{"compound": "reaction Ir(EtCp)(chd)* + O* → Ir(chd)* + cyclo[C(CH2CH3)(O)CHCHCHCH]* on Ir(211)", "system": "chd: 1,3-cyclohexadiene", "method": "harmonic transition-state theory on RPBE//rev-vdW-DF2", "remark": "a much lower path may exist; only an estimate, as no saddle converged", "log10 of the reverse rate coefficient in s⁻¹ per surface site at 300 °C, for unit coverages of the reacting species": -24.2}
{"compound": "surface dissociation step O2(ad) → 2 O(ad) on ruthenium(10-15) with a pre-existing oxygen coverage of 8.9 atoms per nm²", "system": "supercell area of 1.35 nm²", "method": "harmonic transition-state theory on r2SCAN+rVV10//rev-vdW-DF2", "remark": "the same calculation in rev-vdW-DF2 missed its lab check on clean surfaces' barriers; the layer rearranges into a higher form than its reference, and a lower one may exist; the search may have missed a lower arrangement of the layer", "log10 of the reverse rate coefficient in s⁻¹ per surface site at 300 °C, for unit coverages of the reacting species": -10.6}
{"compound": "reaction MoHCp(CO)3* → MoH(cyclo[CCHCHCHCH])(CO)3* + H* on Mo(110)", "method": "harmonic transition-state theory on rev-vdW-DF2", "remark": "this method missed its lab check on barriers; an adsorbate's ring lies on the surface, and has nearly left its metal; a much lower path may exist; it probably has a faster way to split", "log10 of the reverse rate coefficient in s⁻¹ per surface site at 300 °C, for unit coverages of the reacting species": -2.8}
{"compound": "the reaction MoF6* + SiI3* → MoF5* + SiFI3* on Si-terminated hexagonal MoSi2(10-11)", "method": "harmonic transition-state theory on r2SCAN+rVV10//rev-vdW-DF2", "remark": "the same calculation in rev-vdW-DF2 missed its lab check on barriers; the surface itself rearranges; a much lower path may exist; only an estimate, as no saddle converged; further bonds break past the saddle", "log10 of the reverse rate coefficient in s⁻¹ per surface site at 300 °C, for unit coverages of the reacting species": -6.0}
{"compound": "elementary step Si3H8(ads) → SiH3SiH2SiH2(ads) + H(ads) on CsCl-structured RuSi(110) terminated by both Ru and Si, at CO precoverage of 6.2 nm⁻²", "system": "supercell area of 0.97 nm²", "method": "harmonic transition-state theory on optB88-vdW//rev-vdW-DF2", "remark": "the same calculation in rev-vdW-DF2 missed its lab check on clean surfaces' barriers", "log10 of the reverse rate coefficient in s⁻¹ per surface site at 300 °C, for unit coverages of the reacting species": 4.4, "decadic logarithm of the reactive sticking coefficient at 300 °C in the absence of blocking by the layer": -0.8}
{"compound": "elementary step SiH2I2* → SiHI2* + H* on the Co/Si-terminated CoSi(100) surface precovered by 3.2 Me-amd nm⁻²", "system": "1.56 nm² cell, Me-amd: N,N'-dimethylacetamidinate", "method": "harmonic transition-state theory on optB88-vdW//rev-vdW-DF2", "remark": "the same calculation in rev-vdW-DF2 missed its lab check on clean surfaces' barriers; the layer rearranges into a lower form than its reference; the layer has a lower arrangement that the search missed; the barrier may be too low, as DFT didn't follow the whole path", "log10 of the reverse rate coefficient in s⁻¹ per surface site at 300 °C, for unit coverages of the reacting species": -1.2}
{"compound": "surface reaction H2O* + F* → HF* + OH* on an Al/Cu-terminated θ-CuAl2(101) slab", "method": "harmonic transition-state theory on r2SCAN+rVV10//rev-vdW-DF2", "remark": "the same calculation in rev-vdW-DF2 missed its lab check on barriers", "log10 of the reverse rate coefficient in s⁻¹ per surface site at 300 °C, for unit coverages of the reacting species": 12.8}
{"compound": "elementary step *SiCl2I2 → *SiClI2 + *Cl on the Ni/Si-terminated (010) facet of NiSi in the cell setting with b < a < c", "method": "harmonic transition-state theory on RPBE//rev-vdW-DF2", "remark": "the path may rise further; only an estimate, as no saddle converged", "log10 of the reverse rate coefficient in s⁻¹ per surface site at 300 °C, for unit coverages of the reacting species": 0.3, "reactive sticking coefficient at 300 °C (log10)": -10.0}